First-principles data

cubic AlOs in Pm-3m, W substitutional on Al (WAl) by PBEsol on r2SCAN geometries (remark: not checked against measurements) → heat of solution of tungsten (references: bulk W and bulk Al) 0.17 eV
cubic gallium phosphide, Be substitutional on Ga (BeGa), global-minimum configuration found for each charge state by HSE (remark: not checked against measurements) → triply degenerate eigenvalue of the elastic dipole tensor (q = -1, E_F = E_v, > 0 for dilatation of the crystal) -6.5 eV
TiN(100) (clean surface), C atom (bonded to 3 H and B) of intact adsorbed BMe3, at a coverage of 0.86/nm² by PBEsol ΔSCF on r2SCAN+rVV10 geometries (remark: its lab check passed, but had no case like this; the hole is probably overscreened in this small cell) → C 1s core-level binding energy relative to E_F (calibrated against one experimental peak) 284.63 eV
the reaction CH3CH2I* → CH3CHI* + H* on Ru(0001) precovered with 1.3 hfac per nm², 1.59 nm² cell, hfac: hexafluoroacetylacetonate by optB88-vdW//rev-vdW-DF2 (remark: the same calculation in rev-vdW-DF2 missed its lab check on clean surfaces' barriers; any barrier to entering the layer is left out; only an estimate, as no saddle converged; further bonds break past the saddle) → transition-state energy relative to the gas-phase reactant -1.06 eV
gas-phase oxidative addition MoCp2 + GeH4 → MoH(GeH3)Cp2 by PBE0-D3(BJ)//ωB97X-D3(BJ) (remark: the same calculation in ωB97M-V missed its lab check on activation energies) → ΔH‡(298 K) relative to separated reactants on the triplet surface 33.5 kJ mol⁻¹
vapor-phase abstraction reaction of AlH(CH3)2 with oxygen atoms producing AlH(CH2)(CH3) and OH by ωB97M-V//ωB97X-D3(BJ) (remark: this method missed its lab check on activation energies; the saddle lies below the separated products) → ΔH‡(298 K) relative to separated reactants on the triplet surface -104.4 kJ mol⁻¹
amorphous indium zinc oxide with an atomic In:Zn ratio of 1:3, Zn atom (bonded to 4 O; 3.94 Å from the defect) at an O vacancy holding one H (charge -1; as H on metal; the missing O was bonded to 2 In and 2 Zn; nearest metals Zn at 1.9 Å, In at 1.9 Å, Zn at 2.1 Å, In at 2.4 Å and Zn at 2.7 Å) by LAK on r2SCAN geometries (remark: such values missed their lab check; a learned potential made the glass; it may ionize in a larger cell; metals trap two of the electrons, and in HSE06 such forms are almost never as stable as charge +1) → C_Q (e²qQ/h) of ⁶⁷Zn -12.2 MHz
the reaction N2* → 2 N* on Si/Ti-terminated Ti5Si3(0001) by rev-vdW-DF2 (remark: the program warned about an electronic state) → d_TS(N–N) of the breaking bond 1.83 Å, magnitude of the imaginary vibrational wavenumber at the saddle point, slab kept rigid 483 1/cm, net atomic Bader charges summed over the adsorbate in the transition state -2.38 e, ZPE(TS) − ZPE(reactant state) -0.05 eV
an extra F atom in amorphous Ru37Ta37N26, in one cell, at the highest saddle of the easiest endless path, with nearby atoms Ta 2.07, Ta 2.13, Ru 2.14, Ru 2.24 Å away by r²SCAN (remark: a learned potential made the glass; no mode is imaginary here, as the unstable one also moves the host) → F vib. freq. (lowest of 3, fixed host) 209 1/cm, frequency of the second-lowest of the three fluorine vibrational modes with the host held fixed 375 1/cm, highest of the three local vibrational mode (LVM) frequencies of F in the frozen host 402 1/cm
zinc blende ZnS, Al–Na defect pair (AlZn–NaZn), q = 0, point group Cs by PBEsol at r2SCAN's lattice (remark: the defect has a further local mode, which wasn't calculated) → mean Al–S distance over 4 neighbors of the defect Al atom in a 64-site cell with one k-point 2.279 Å
surface reaction Si3H8_ad → SiH3SiH2SiH2_ad + H_ad on Si-terminated MoSi2(112) (tetragonal phase) in the presence of 5.6 coadsorbed I per nm², surface cell area 1.24 nm² by harmonic transition-state theory on rev-vdW-DF2 (remark: this method missed its lab check on clean surfaces' barriers; the surface itself rearranges; the layer rearranges into a higher form than its reference, and a lower one may exist; the barrier may be far too high, as the path may not begin at the reactant's lowest pose; the search may have missed a lower arrangement of the layer) → log10 of the site-normalized backward rate constant in s⁻¹ at unit coverages, 300 °C 3.5
amorphous oxide with a metal composition of In:Ga:Zn = 3:2:1, O atom (bonded to 3 In and 1 Ga; 2.76 Å from the defect) at interstitial H (charge -1; as a hydroxyl; nearest metals Zn at 2.4 Å, Ga at 2.4 Å, Ga at 2.5 Å, Ga at 2.7 Å and In at 2.9 Å) by r²SCAN (remark: not checked against measurements; a learned potential made the glass; metals trap two of the electrons, and in HSE06 such forms are almost never as stable as charge +1; includes a lasting rearrangement of the glass; without the cell's charged background, about 0.2 eV higher per unit of positive charge; with the core hole its sign may differ) → initial-state O 1s binding energy relative to the average for oxygen in the defect-free film 0.17 eV, initial-state ΔBE(O 1s) vs. the same atom without the defect 0.25 eV
cubic zirconium nitride in Fm-3m, Sb substitutional on N (SbN) by PBEsol on r2SCAN geometries (remark: not checked against measurements) → dissolution energy of Sb with bulk Sb and N2 as reference states 9.45 eV
Ti(CH3)Cl3* + H* → TiCl3* + CH4* on Al3Ti(110) (Al termination, precovered with 17.1 H per nm²), surface cell area 1.4 nm² by optB88-vdW//rev-vdW-DF2 (remark: the same calculation in rev-vdW-DF2 missed its lab check on clean surfaces' barriers; the layer rearranges into a higher form than its reference, and a lower one may exist; the search may have missed a lower arrangement of the layer; it binds differently on the clean surface) → transition-state energy relative to that on the clean surface, both referenced to the gas phase 0.93 eV
AlSb (F-43m) with O on 6.25% of the Sb sites (1.1×10²¹ cm⁻³), periodic array of neutral dopants, at the undoped r2SCAN+rVV10 lattice, site symmetry 3m, no spin-orbit coupling by HSE06 on r2SCAN geometries (remark: not checked against measurements) → E_V(doped) − E_V(undoped) with the host cores aligned -0.050 eV, spectral weight P_Km(k) of the valence band edge state 68 %, O character at the top of the valence band 0.9 %, exchange splitting of the valence band maximum (minority minus majority spin) -0.012 eV, energy shift of the bottom of the conduction band on doping, with the cores of the host atoms lined up 0.032 eV, Bloch spectral weight of the CB edge 73 %
hydroxylated monoclinic HfO2(-111), with 2.3 terminal OH and 2.3 bridging OH per nm², surface O atom (bonded to 2 Hf, and to Ir of the adsorbate; 0.7 Å below the adsorbate-free surface's top heavy atom) beside the adsorbed product of the step O-H* + Ir(acac)3 → O-Ir(acac)2* + Hacac, coverage 0.76 per nm² by r2SCAN on r2SCAN+rVV10 geometries (remark: the product may have lower forms) → Bader charge on O in the ground state -1.17 e, final-state partial charge on O from Bader analysis, including the charge of the core hole -0.73 e
NH3 adsorbed on Mo(110) precovered with 1.8 CH2CHCHCH2 per nm², 1.12 nm² cell by rev-vdW-DF2 (remark: the layer has a lower arrangement that the search missed) → shortest N-Mo distance (adsorbate N, surface Mo) 2.31 Å, longest N-H bond length in the adsorbate 1.03 Å
fluorinated TiO2 anatase (101) carrying 5.2 atop and 5.2 bridging F per square nanometre, after each of 3.4 O per square nanometre was replaced by 2 F, 1.16 nm² surface cell by rev-vdW-DF2//r2SCAN+rVV10 (remark: a rebuilt layer, which a real surface needn't reach) → modification-induced vacuum level shift, measured against the potential deep inside the slab 0.10 eV
restructured variant of non-crystalline Si3N4 carrying both NH and F, one impact of a neutral 25 eV H atom, polar angle 0°, aim 0.1 Å from highest Si, trajectory clearing F at 0.6 Å above the top by 0.69 Å and Si at 0.8 Å below the top by 0.10 Å, T_slab = 0 K, at F_max on the projectile by PBEsol on r2SCAN geometries (remark: not checked against measurements; one trajectory, not a mean; a learned potential made the glass) → E_pot relative to the resting slab plus the isolated projectile 19.23 eV
single Ir-for-Nb substitution 0.7 Å under the terminating Si plane of NbSi2(10-12) by rev-vdW-DF2 (remark: this method missed its lab check on pure metals) → substitution energy E_sub (Ir on the Nb site, elemental solid reference states) -0.19 eV, impurity segregation energy, E(this site) − E(same site type 4.1 Å deep) -1.22 eV
cubic calcium oxide in Fm-3m, pure shear stress on the (001) plane in the [110] direction by r²SCAN (remark: not checked against measurements) → γ_eng at τ_peak 28 %
zinc blende gallium arsenide in F-43m, Sn–H defect pair (Sn(Ga)–H(i)), charge +1, spin 1/2, about C3v symmetry, nucleus: As with 3 Ga at 2.47 Å and 1 Sn at 2.60 Å, 2.6 Å from the atom with the most spin, mean of 3 alike by r2SCAN on HSE06 geometries (remark: this charge is never the stable one; the isotropic part lacks core polarization; in a test radical the isotropic part was over 25% off the all-electron value) → ⁷⁵As isotropic hyperfine coupling constant a_iso 32.5 MHz, ⁷⁵As anisotropic hyperfine constant b (A∥ = a + 2b) 27.4 MHz
gaseous Sc(OAc)3, name: tris(acetato)scandium by binary-encounter-Bethe (BEB) theory on G0W0 levels//ωB97X-D3(BJ) (remark: not checked against measurements) → total cross section for ionization by electron impact at 100 eV 26.2 Å², total cross section for ionization by electron impact at 200 eV 22.1 Å², total cross section for ionization by electron impact at 500 eV 13.6 Å², total cross section for ionization by electron impact at 1000 eV 8.40 Å²
P-4m2 phase of GaAlAs2 with carbon substituted for 1.56% of its arsenic atoms (3.4×10²⁰ dopants per cm³), ordered alloy supercell, periodic charge-neutral doping, pristine r2SCAN lattice constants, SOC not included by r²SCAN (remark: not checked against measurements) → E_V(doped) − E_V(undoped) with the host cores aligned 0.023 eV, spectral weight P_Km(k) of the valence band edge state 99 %, C character at the top of the valence band 0.9 %, energy shift of the bottom of the conduction band on doping, with the cores of the host atoms lined up 0.003 eV, Bloch spectral weight of the CB edge 98 %, C share of the CB edge 1.0 %
amorphous oxide with a metal composition of In:Ga:Zn = 1:2:1, Zn atom (bonded to 4 O; 2.28 Å from the defect) at interstitial H (charge -1; as a hydroxyl; nearest metals Zn at 2.3 Å, Ga at 2.6 Å, In at 2.7 Å, In at 2.7 Å and In at 2.8 Å) by HSE06 on r2SCAN geometries (remark: such values missed their lab check; a learned potential made the glass; metals trap two of the electrons, and in HSE06 such forms are almost never as stable as charge +1; includes a lasting rearrangement of the glass) → C_Q (e²qQ/h) of ⁶⁷Zn 16.4 MHz
gaseous Co(NH2NH)(EtCp) by ωB97X-D3(BJ) → μ 3.06 D
4H-silicon carbide in P63mc, P–H defect pair (P(C)–H(i)), C_h site, net magnetic moment 0 μB at q = +2 and 1 μB at q = +1, not the lowest-energy form but a metastable one at q = +2 by r²SCAN (remark: one charge is never the lowest (negative U); the pair isn't bound at some charges; one vibration describes it poorly; such barriers missed their lab check, and real ones can be far lower) → classical activation energy for hole capture at charge +1, from the CC diagram 0.30 eV
gas-phase dissociation BBr3(NHMe2) → BBr3 + HNMe2 by CCSD(T)//ωB97X-D3(BJ) (remark: not checked against measurements) → bond strength (BDE, 0 K) 1.54 eV
O* on Al-terminated NiAl(100) (* = surface-bound atom) by rev-vdW-DF2 (remark: this method missed its lab check) → ΔE_f [H2O(g)/H2(g) reference] -1.82 eV
wurtzite AlN with Zr on 6.25% of the cation sites and compensating vacancies on 2.08% of the cation sites, (0001) film at -3% biaxial strain, one quasi-random Al44Zr3N48 cell, lowest unconstrained path found for polarization reversal in 48 formula units by r²SCAN (remark: not checked against measurements) → activation barrier for ferroelectric switching 67.2 meV per formula unit
monoclinic zirconia in P21/c, Sr–vacancy defect pair (SrZr–VO), charge -1, spin 1/2, on the O site with 3 Zr at a mean 2.09 Å, about C1 symmetry, nucleus: Zr with 7 O at 2.04 to 2.29 Å, 3.53 Å from the atom with the most spin by DD-PBE0 on HSE06 geometries (remark: not checked against measurements) → ⁹¹Zr quadrupole coupling constant C_Q -22.4 MHz
alpha-alumina in R-3c, Zr–H defect pair (Zr(Al)–H(i)), charge -2, spin 1, about C3 symmetry, nucleus: Al with 6 O at 1.84 to 1.98 Å, 4.77 Å from the atom with the most spin, mean of 3 alike by HSE (remark: the sign means little, as η is near 1) → aluminum-27 nuclear quadrupole coupling eQV_zz/h 2.33 MHz, asymmetry parameter η 0.93